Calculated properties

At the BEEF-vdW on rescaled rev-vdW-DF2 geometries level, substitutional W on the Si site 0.5 Å below the Si/Ti-terminated C54-TiSi₂(131) surface (axes chosen so that a < b < c) (remark: the same calculation in rev-vdW-DF2 missed its lab check on pure metals) shows a reaction energy ΔE for host + W(s) → W-substituted host + Si(s) of 1.21 eV and a ΔE_seg (this site minus the equivalent site at 4.6 Å depth) of -0.81 eV.

According to RPBE on rescaled rev-vdW-DF2 geometries, Sb substituting for one Si atom at a depth of 2.6 Å in Si/Ti-terminated Ti₅Si₃(0001) (remark: the same calculation in rev-vdW-DF2 missed its lab check on pure metals) has an E_subst for Sb replacing Si, with μ(Sb) = E(SbH₃, gas) − (3/2)E(H₂, gas) and μ(Si) = E(solid Si) per atom of 0.04 eV and a ΔE_seg (this site minus the equivalent site at 5.1 Å depth) of -0.02 eV.

According to rev-vdW-DF2, Nb in place of one Si atom in the top plane of the Co/Si-terminated CoSi2(110) surface (remark: this method missed its lab check on pure metals) has a reaction energy ΔE for host + Nb(s) → Nb-substituted host + Si(s) of 0.87 eV and a ΔE_seg (this site minus the equivalent site at 3.8 Å depth) of 0.42 eV.

According to r²SCAN+rVV10 on rescaled rev-vdW-DF2 geometries, Sc_Ru in Ru(101̄0) (site depth 3.0 Å) (remark: the same calculation in rev-vdW-DF2 missed its lab check on pure metals) has a reaction energy ΔE for host + Sc(s) → Sc-substituted host + Ru(s) of -0.56 eV and a ΔE_seg (this site minus the equivalent site at 4.6 Å depth) of -0.24 eV.

According to RPBE on rescaled rev-vdW-DF2 geometries, Ag substituting for one Ni atom at a depth of 5.0 Å in Ni/Si-terminated NiSi(010) (indexed with b < a < c) (remark: the same calculation in rev-vdW-DF2 missed its lab check on pure metals) has a substitution energy of Ag for Ni relative to solid Ag and ferromagnetic bulk Ni of 2.35 eV.

At the r²SCAN+rVV10 on rescaled rev-vdW-DF2 geometries level, Ti in place of one Mo atom 2.3 Å below the Mo/Si-terminated tetragonal MoSi2(110) surface (remark: the same calculation in rev-vdW-DF2 missed its lab check on pure metals) shows a reaction energy ΔE for host + Ti(s) → Ti-substituted host + Mo(s) of 0.36 eV and a ΔE_seg (this site minus the equivalent site at 4.6 Å depth) of -0.08 eV.

According to r2SCAN, gallium in place of an molybdenum atom in amorphous Mo₂C (sample mean, one value per site) (remark: not checked against measurements; a learned potential made the glass) has a site-substitution energy against elemental bulk Ga and Mo of 0.39 eV.

According to rev-vdW-DF2, Sc in place of one Pd atom 3.9 Å below the Pd(100) surface (remark: this method missed its lab check on pure metals) has a reaction energy ΔE for host + Sc(s) → Sc-substituted host + Pd(s) of -3.76 eV.

According to RPBE on rescaled rev-vdW-DF2 geometries, Sc_Co in CoAl(110) (Al/Co-terminated, site depth 0.2 Å) (relaxed Sc position: off-site) (remark: the same calculation in rev-vdW-DF2 missed its lab check on pure metals) has a substitution energy of Sc for Co relative to solid Sc and ferromagnetic bulk Co of -0.13 eV and a ΔE_seg (this site minus the equivalent site at 4.1 Å depth) of -2.19 eV.

At the RPBE on r²SCAN geometries level, sodium in place of an nickel atom in amorphous Ni₆₀Nb₄₀ (sample mean, one value per site) (remark: not checked against measurements; a learned potential made the glass; only 2 sites gave a value) shows a site-substitution energy against elemental bulk Na and Ni of 3.22 eV.

According to RPBE on r²SCAN geometries, niobium in place of an tungsten atom in amorphous W₅₀Si₂₀N₃₀ (sample mean, one value per site) (remark: not checked against measurements; a learned potential made the glass) has a site-substitution energy against elemental bulk Nb and W of -1.14 eV.

According to RPBE on r²SCAN geometries, Mg on Nb's site in amorphous NbN (mean over sites) (remark: not checked against measurements; a learned potential made the glass) has a site-substitution energy against elemental bulk Mg and Nb of 0.53 eV.

At the r²SCAN+rVV10 on rescaled rev-vdW-DF2 geometries level, C_Ti in TiSi(210) (Si/Ti-terminated, site depth 0.4 Å) (b < c < a setting, C moves off the lattice site on relaxation) (remark: the same calculation in rev-vdW-DF2 missed its lab check on pure metals) shows a substitution energy E_subst with CH₄ gas minus 2 H₂ as the C source and solid Ti as the Ti sink of 4.72 eV and a ΔE_seg (this site minus the equivalent site at 5.1 Å depth) of -1.33 eV.

At the RPBE on rescaled rev-vdW-DF2 geometries level, one F dopant atom occupying a lattice site in the surface plane of FM Ni(100) (relaxed F position: off-site) (remark: the same calculation in rev-vdW-DF2 missed its lab check on pure metals) shows a substitutional defect formation energy E_f (F source: gaseous HF − ½ H₂, Ni sink: ferromagnetic solid Ni) of 0.10 eV and a ΔE_seg (this site minus the equivalent site at 5.2 Å depth) of -3.11 eV.

At the PBEsol on r²SCAN geometries level, lithium in place of an zirconium atom in amorphous ZrB₂ (sample mean, one value per site) (remark: not checked against measurements; a learned potential made the glass) shows a site-substitution energy against elemental bulk Li and Zr of 1.91 eV.

At the r²SCAN+rVV10 on rescaled rev-vdW-DF2 geometries level, silver replacing one tantalum atom 3.3 Å below the nitrogen-terminated (101̄1) face of ε-phase TaN (remark: the same calculation in rev-vdW-DF2 missed its lab check on pure metals) shows a reaction energy ΔE for host + Ag(s) → Ag-substituted host + Ta(s) of 5.00 eV.

At the r2SCAN level, germanium in place of an titanium atom in amorphous TiB₂ (sample mean, one value per site) (remark: not checked against measurements; a learned potential made the glass) shows a site-substitution energy against elemental bulk Ge and Ti of 3.82 eV.

At the RPBE on rescaled rev-vdW-DF2 geometries level, Nb substituting for one Al atom in the top layer of Al/Rh-terminated RhAl(110) (remark: the same calculation in rev-vdW-DF2 missed its lab check on pure metals) shows a reaction energy ΔE for host + Nb(s) → Nb-substituted host + Al(s) of 1.44 eV and a ΔE_seg (this site minus the equivalent site at 4.3 Å depth) of -0.30 eV.

According to rev-vdW-DF2, one Pd atom filling a single Mo vacancy 0.6 Å beneath the Si-terminated (110) facet of Mo₃Si (remark: this method missed its lab check on pure metals) has a reaction energy ΔE for host + Pd(s) → Pd-substituted host + Mo(s) of -0.16 eV and a ΔE_seg (this site minus the equivalent site at 4.1 Å depth) of -1.41 eV.

According to r2SCAN, lithium in place of an nickel atom in amorphous Ni₆₀Nb₄₀ (sample mean, one value per site) (remark: not checked against measurements; a learned potential made the glass; only 2 sites gave a value) has a site-substitution energy against elemental bulk Li and Ni of 1.13 eV.

At the RPBE on rescaled rev-vdW-DF2 geometries level, Sc in place of one Si atom 0.6 Å below the Ni-terminated δ-Ni2Si(100) surface (axes b < a < c) (remark: the same calculation in rev-vdW-DF2 missed its lab check on pure metals; the clean slab may be magnetic) shows a reaction energy ΔE for host + Sc(s) → Sc-substituted host + Si(s) of 0.74 eV.

At the BEEF-vdW on rescaled rev-vdW-DF2 geometries level, Rh_Cu in Cu(111) (site depth 2.1 Å) (remark: the same calculation in rev-vdW-DF2 missed its lab check on pure metals) shows a reaction energy ΔE for host + Rh(s) → Rh-substituted host + Cu(s) of 0.01 eV and a ΔE_seg (this site minus the equivalent site at 4.1 Å depth) of 0.15 eV.

According to rev-vdW-DF2, Zr in place of one Rh atom 3.7 Å below the Rh(100) surface (remark: this method missed its lab check on pure metals) has a reaction energy ΔE for host + Zr(s) → Zr-substituted host + Rh(s) of -2.00 eV.

At the RPBE on r²SCAN geometries level, potassium in place of an tantalum atom in amorphous Ta₄₀W₃₅Si₂₅ (sample mean, one value per site) (remark: not checked against measurements; a learned potential made the glass; only 2 sites gave a value) shows a site-substitution energy against elemental bulk K and Ta of 5.93 eV.